Calculated properties

Calculations on cubic silicon (Fd-3m) (stretched equally in all directions within (100), thickness unconstrained) with r2SCAN yield a lowest normal-mode frequency of a small supercell at biaxial strain ε = 16% (centre-of-mass translations omitted, negative for an unstable mode) of 3.69 THz. With r2SCAN, we obtain for tetragonal tantalum trialuminide (I4/mmm) (D022 structure, in tension along [001], other stresses relaxed) (remark: past the first instability in r2SCAN) a lowest vibrational frequency of a small supercell strained 17.5% in tension (rigid translations removed, imaginary shown as negative) of -1.37 THz and a lowest vibrational frequency of a small supercell strained 20% in tension (rigid translations removed, imaginary shown as negative) of -2.06 THz. Calculations on LiTaO3 (R3c) (LiNbO3-type structure, in shear on (01-12) along [01-1-1], other stresses relaxed) with r2SCAN yield a frequency of the softest non-translational phonon mode in a small supercell under 14% shear strain (negative values denote imaginary modes) of 3.15 THz. With r2SCAN, we obtain for cubic iridium (Fm-3m) (under uniaxial tension along [110], all other stress components relaxed) (remark: past the first instability in r2SCAN) a lowest vibrational frequency of a small supercell strained 8.8% in tension (rigid translations removed, imaginary shown as negative) of -1.42 THz. Calculations on cubic rhodium (Fm-3m) (compression ∥ [100], all other σ<sub>ij</sub> = 0) with r2SCAN yield a lowest normal-mode frequency of a small supercell at 8% compression strain (center-of-mass translations omitted, negative for an unstable mode) of 2.16 THz and a lowest normal-mode frequency of a small supercell at 10% compression strain (center-of-mass translations omitted, negative for an unstable mode) of 1.24 THz. With r2SCAN, we obtain for cubic molybdenum (Im-3m) (compression ∥ [100], all other σ<sub>ij</sub> = 0) a lowest normal-mode frequency of a small supercell at 10% compression strain (center-of-mass translations omitted, negative for an unstable mode) of 3.45 THz. With r2SCAN, we obtain for hexagonal silicon carbide (P6<sub>3</sub>mc) (4H phase, sheared along [-12-10] on (10-11), remaining stresses zero) a frequency of the softest non-translational phonon mode in a small supercell under 28% shear strain (negative values denote imaginary modes) of 3.05 THz. Calculations on cubic copper (Fm-3m) ([100] tensile test at a constant confining pressure of 8 GPa, other stresses relaxed, stress and strain measured from the hydrostatically compressed state) with r2SCAN yield a lowest vibrational frequency of a small supercell strained 7.5% in tension (rigid translations removed, imaginary shown as negative) of 2.73 THz. With r2SCAN, we obtain for cubic carbon (Fd-3m) (under (001)[100] shear, all other stress components relaxed) a frequency of the softest non-translational phonon mode in a small supercell under 21% shear strain (negative values denote imaginary modes) of 16.72 THz and a frequency of the softest non-translational phonon mode in a small supercell under 28% shear strain (negative values denote imaginary modes) of 12.89 THz. Calculations on cubic ruthenium aluminide (Pm-3m) (compression ∥ [100], all other σ<sub>ij</sub> = 0) with r2SCAN (remark: past the first instability in r2SCAN) yield a lowest normal-mode frequency of a small supercell at 18% compression strain (center-of-mass translations omitted, negative for an unstable mode) of -1.62 THz and a lowest normal-mode frequency of a small supercell at 19% compression strain (center-of-mass translations omitted, negative for an unstable mode) of -3.46 THz. Calculations on tetragonal molybdenum disilicide (I4/mmm) (C11b phase, under uniaxial tensile stress along [001]) with r2SCAN yield a lowest vibrational frequency of a small supercell strained 5% in tension (rigid translations removed, imaginary shown as negative) of 4.73 THz and a lowest vibrational frequency of a small supercell strained 7.5% in tension (rigid translations removed, imaginary shown as negative) of 3.17 THz. With r2SCAN, we obtain for cubic aluminum (Fm-3m) ([111] tensile test at a constant confining pressure of 8 GPa, other stresses relaxed, stress and strain measured from the hydrostatically compressed state) (remark: past the first instability in r2SCAN) a lowest vibrational frequency of a small supercell strained 20% in tension (rigid translations removed, imaginary shown as negative) of -1.84 THz and a lowest vibrational frequency of a small supercell strained 22.5% in tension (rigid translations removed, imaginary shown as negative) of -2.58 THz. Calculations on cubic cobalt disilicide (Fm-3m) (fluorite-type structure, under a constant hydrostatic pressure of 4 GPa, in shear on (001) along [110], other stresses relaxed, stress and strain counted from the hydrostatic state) with r2SCAN (remark: past the first instability in r2SCAN) yield a frequency of the softest non-translational phonon mode in a small supercell under 14% shear strain (negative values denote imaginary modes) of -1.96 THz. Calculations on cubic tantalum (Im-3m) ([111] tensile test at a constant confining pressure of 8 GPa, other stresses relaxed, stress and strain measured from the hydrostatically compressed state) with r2SCAN yield a lowest vibrational frequency of a small supercell strained 20% in tension (rigid translations removed, imaginary shown as negative) of 0.39 THz. Calculations on tetragonal tungsten disilicide (I4/mmm) (C11b-type, sheared along [100] on the (011) plane, remaining stresses relaxed to zero) with r2SCAN (remark: past the first instability in r2SCAN) yield a frequency of the softest non-translational phonon mode in a small supercell under 17.5% shear strain (negative values denote imaginary modes) of -1.66 THz. With r2SCAN, we obtain for rhombohedral lithium niobate (R3c) (LiNbO<sub>3</sub> structure, strained along the (0001) normal, in-plane lattice vectors fixed) a lowest vibrational frequency of a small supercell strained 9% in tension (rigid translations removed, imaginary shown as negative) of 3.05 THz. With r2SCAN, we obtain for rhombohedral alumina (R-3c) (corundum structure, (11-20)[1-100] shear, all other stress components relaxed) (remark: past the first instability in r2SCAN) a frequency of the softest non-translational phonon mode in a small supercell under 17.5% shear strain (negative values denote imaginary modes) of 4.64 THz. Calculations on hexagonal silicon nitride (P6<sub>3</sub>/m) (β-Si<sub>3</sub>N<sub>4</sub> structure, uniaxial tensile stress along [2-1-13]) with r2SCAN yield a lowest phonon frequency (of the zone-centre optical modes, negative if imaginary, at 19.2% tensile strain) of 4.87 THz. Calculations on cubic platinum (Fm-3m) (under (110)[001] shear, all other stress components relaxed) with r2SCAN (remark: a lower, probably false magnetic state was set aside) yield a frequency of the softest non-translational phonon mode in a small supercell under 3.5% shear strain (negative values denote imaginary modes) of 1.91 THz. Calculations on cubic nickel monoaluminide (Pm-3m) (stretched along [111] with all other stress components relaxed to a constant 2 GPa hydrostatic tension, stress and strain in excess of their hydrostatic values) with r2SCAN (remark: past the first instability in r2SCAN) yield a lowest vibrational frequency of a small supercell strained 12.5% in tension (rigid translations removed, imaginary shown as negative) of -0.63 THz, a lowest vibrational frequency of a small supercell strained 15% in tension (rigid translations removed, imaginary shown as negative) of -1.37 THz and a lowest vibrational frequency of a small supercell strained 17.5% in tension (rigid translations removed, imaginary shown as negative) of -1.82 THz. With r2SCAN, we obtain for cubic tungsten (Im-3m) (under (123)[11-1] shear, all other stress components relaxed) a frequency of the softest non-translational phonon mode in a small supercell under 21% shear strain (negative values denote imaginary modes) of 2.32 THz. Calculations on cubic ceria (Fm-3m) (fluorite, sheared on the (001) plane in the [110] direction, all other stresses relaxed to zero) with r2SCAN yield a frequency of the softest non-translational phonon mode in a small supercell under 17.5% shear strain (negative values denote imaginary modes) of 1.65 THz and a frequency of the softest non-translational phonon mode in a small supercell under 21% shear strain (negative values denote imaginary modes) of -0.59 THz. With r2SCAN, we obtain for cubic titanium nitride (Fm-3m) (under uniaxial tension along [111], all other stress components relaxed) a lowest vibrational frequency of a small supercell strained 15% in tension (rigid translations removed, imaginary shown as negative) of -0.32 THz. With r2SCAN, we obtain for monoclinic gallium oxide (C2/m) (monoclinic β-gallia structure, b < c < a, β = 104°, isotropic in-plane tensile strain in (001), stress-free along the normal) (remark: past the first instability in r2SCAN) a lowest normal-mode frequency of a small supercell at biaxial strain ε = 6% (centre-of-mass translations omitted, negative for an unstable mode) of 3.06 THz and a lowest normal-mode frequency of a small supercell at biaxial strain ε = 10% (centre-of-mass translations omitted, negative for an unstable mode) of -1.10 THz. With r2SCAN, we obtain for cubic germanium (Fd-3m) (hydrostatic tensile loading) a min. phonon freq. (12% avg. linear strain, small-supercell q-points, excl. Γ acoustic modes, imaginary if < 0) of 2.13 THz. Calculations on Au (Fm-3m) (in shear on (110) along [1-10], other stresses relaxed) with r2SCAN yield a frequency of the softest non-translational phonon mode in a small supercell under 12.2% shear strain (negative values denote imaginary modes) of 0.71 THz. With r2SCAN, we obtain for cubic ruthenium (Fm-3m) (under uniaxial tension along [100], all other stress components relaxed) (remark: past the first instability in r2SCAN) a lowest vibrational frequency of a small supercell strained 7.5% in tension (rigid translations removed, imaginary shown as negative) of -1.27 THz, a lowest vibrational frequency of a small supercell strained 12.5% in tension (rigid translations removed, imaginary shown as negative) of -3.17 THz and a lowest vibrational frequency of a small supercell strained 20% in tension (rigid translations removed, imaginary shown as negative) of -4.28 THz. With r2SCAN, we obtain for hexagonal molybdenum phosphide (P-6m2) (WC-type crystal, [2-1-10] tensile test, cell otherwise free to relax) a lowest vibrational frequency of a small supercell strained 12.5% in tension (rigid translations removed, imaginary shown as negative) of 2.84 THz. Calculations on hexagonal gallium nitride (P6<sub>3</sub>mc) (wurtzite phase, under pure shear stress on the (11-22) plane in the [11-2-3] direction) with r2SCAN yield a frequency of the softest non-translational phonon mode in a small supercell under 21% shear strain (negative values denote imaginary modes) of 3.35 THz. Calculations on trigonal Pd-Al compound Pd<sub>2</sub>Al<sub>3</sub> (P-3m1) (D513 structure, in tension along [0001], other stresses relaxed) with r2SCAN yield a lowest vibrational frequency of a small supercell strained 15% in tension (rigid translations removed, imaginary shown as negative) of 1.67 THz. With r2SCAN, we obtain for cubic indium phosphide (F-43m) (uniaxial strain ⊥ (111), zero transverse strain) a lowest vibrational frequency of a small supercell strained 15% in tension (rigid translations removed, imaginary shown as negative) of 1.53 THz. Calculations on NiSi (Pnma) (MnP-type structure, axes b < a < c, in biaxial tension in (100), equal strains in the plane, free along its normal) with r2SCAN yield a lowest normal-mode frequency of a small supercell at biaxial strain ε = 6% (centre-of-mass translations omitted, negative for an unstable mode) of 2.29 THz.